- Ga<sub>8</sub>N<sub>2</sub>AsP<sub>3</sub>Sb<sub>2</sub> in C2, No. 5: DFT-r2SCAN harmonic mean of the directional hole effective masses 0.262 m_0, E<sub>mix</sub> (ref. Ga<sub>4</sub>NAs<sub>2</sub>Sb and Ga<sub>4</sub>NP<sub>2</sub>Sb, both I-42m) 1.134 meV atom⁻¹
- Mg<sub>2</sub>TiGeN<sub>4</sub> in Pmn2<sub>1</sub>, No. 31: DFT-r2SCAN harmonic mean of the directional hole effective masses 1.492 m_0
- CsIBr<sub>2</sub> in R-3m, No. 166: DFT-r2SCAN harmonic mean of the directional hole effective masses 1.455 m_0
- Mg<sub>4</sub>TeSeCl<sub>4</sub> in C2/m, No. 12: MS-B86bl harmonic mean of the directional hole effective masses 0.399 m_0
- ordered In<sub>0.5</sub>Al<sub>0.5</sub>Cl<sub>3</sub> in C2, No. 5: r²SCAN+rVV10 harmonic mean of the directional hole effective masses 2.072 m_0
- PbO in Pnma, No. 62, freestanding sheet, 2-layer-thick film: rev-vdW-DF2 (remark: doubtful) harmonic mean of the directional hole effective masses 2.659 m_0
- Sr3V2O8 in C2: DFT-PBEsol (remark: doubtful) harmonic mean of the directional hole effective masses 2.040 m_0
- BeCdSi<sub>2</sub>P<sub>4</sub> in I-4, No. 82: DFT-PBEsol harmonic mean of the directional hole effective masses 0.304 m_0, Voigt–Reuss–Hill shear modulus 52.20 GPa, modulus of elasticity (Hill average) 131.1 GPa, C<sub>11</sub> 138.0 GPa, C<sub>12</sub> 62.52 GPa, C<sub>13</sub> 66.17 GPa
- Lu<sub>4</sub>Te<sub>3</sub>S<sub>2</sub>O<sub>2</sub> in C2, No. 5: mBJ harmonic mean of the directional hole effective masses 0.344 m_0
- BaSr<sub>3</sub>Pd<sub>4</sub>Te<sub>4</sub> in C2, No. 5: MGGAC (remark: doubtful) harmonic mean of the directional hole effective masses 0.466 m_0
- MoWO<sub>4</sub>F<sub>4</sub> in C2/m, No. 12: r²SCAN+rVV10 (remark: doubtful) harmonic mean of the directional hole effective masses 1.722 m_0
- CdZn<sub>3</sub>STe<sub>3</sub> in Pmm2, No. 25: DFT-PBEsol harmonic mean of the directional hole effective masses 0.190 m_0